{"compound": "CdSiCS", "space_group": "#156", "method": "GW (G₀W₀@PBE)", "theoretical band gap [eV]": 1.42}
{"compound": "Zn3HgTe4", "space_group": "Amm2", "system": "Ima2 order", "method": "Stillinger-Weber (force field)", "energy relative to the P-43m order [meV/atom]": 1.972}
{"compound": "MoSeTe", "space_group": "#187", "system": "biaxially strained by +2% in the (0001) plane, cell otherwise fixed", "method": "DFT (LDA)", "remark": "without LO-TO splitting", "highest zone-center phonon frequency [cm-1]": 326}
{"compound": "B3N2P", "space_group": "P3m1", "method": "DFT-r2SCAN", "volume [Å³/atom]": 7.7}
{"compound": "Ga2Al3P5", "space_group": "#5", "system": "with the lattice vectors of Ga2Al3As5", "method": "DFT-PBEsol", "remark": "without LO-TO splitting", "highest zone-center phonon frequency [cm-1]": 377}
{"compound": "Heusler MnPt2Al", "space_group": "#225", "system": "with the lattice vectors of MnAu2Al", "method": "DFT-PBE", "net magnetic moment [μB/atom]": 1.08}
{"compound": "TiPt", "space_group": "#221", "system": "with the lattice vectors of HfPt", "method": "r²SCAN+rVV10", "theoretical band gap [eV]": 0.00}
{"compound": "HfVS4", "space_group": "P-6m2", "system": "-0.8% biaxial strain in the (0001) plane", "method": "DFT (LDA)", "net magnetic moment [μB/atom]": 0.11}
{"compound": "Hf4WN5", "space_group": "#139", "method": "DFT-PBE", "theoretical band gap [eV]": 0.00}
{"compound": "NbWS3Se", "space_group": "P3m1", "method": "DFT (LDA)", "remark": "doubtful: it includes the strain energy of another functional's geometry", "formation energy [eV/atom]": -1.02}
{"compound": "Li2SnWO6", "space_group": "#83", "system": "5 GPa", "method": "DFT-HSE06", "theoretical smallest direct gap [eV]": 3.816}
{"compound": "SnSi7C8", "space_group": "#6", "system": "shear strain of +4.5% between the [010] and [001] directions", "method": "DFT-r2SCAN", "static dielectric constant": 10.5}